With DFT (PBEsol), we obtain for a 2D sheet of zirconium triselenide (biaxial in-plane strain ε = +4.8%) a VBM depth below vacuum of 5.51 eV.

With DFT (PBEsol), we obtain for a 2D sheet of MoS7SeW3 (remark: doubtful) a VBM depth below vacuum of 5.58 eV.

With HSE12, we obtain for a 2D sheet of Cl2NbSe2 (uniaxial strain εyy = +2%, y in-plane and ⊥ shortest lattice vector) a VBM depth below vacuum of 6.09 eV.

With DFT-LDA, we obtain for a 2D sheet of Bi2BrClO2 (biaxial in-plane strain ε = -2%) a VBM depth below vacuum of 7.51 eV.

With DFT (PBEsol), we obtain for a 2D sheet of SSeZr (remark: doubtful) a VBM depth below vacuum of 6.46 eV.

Calculations on a sheet of GeSb2Se4 with HSE06 hybrid DFT (remark: doubtful) yield a VBM depth below vacuum of 5.02 eV.

Calculations on a 2D sheet of SbScSe3 (biaxial in-plane strain ε = +0.8%) with r2SCAN meta-GGA (remark: doubtful) yield a VBM depth below vacuum of 6.57 eV.

With v2-sregTM, we obtain for a sheet of ZrSn3Se8 a VBM depth below vacuum of 5.97 eV.

With TASK, we obtain for a sheet of WMoO6 (-0.8% biaxial strain in its plane) (remark: doubtful) a VBM depth below vacuum of 8.62 eV.

With r2SCAN meta-GGA, we obtain for a 2D sheet of PbSe2Sn (using the SnHgSe2 cell parameters) (remark: doubtful) a VBM depth below vacuum of 5.63 eV.

Calculations on a 2D sheet of ordered GeS1.5Se0.5 with r2SCAN-L yield a VBM depth below vacuum of 5.99 eV.

With rev-vdW-DF2, we obtain for a 2D sheet of SeTeW a VBM depth below vacuum of 4.71 eV.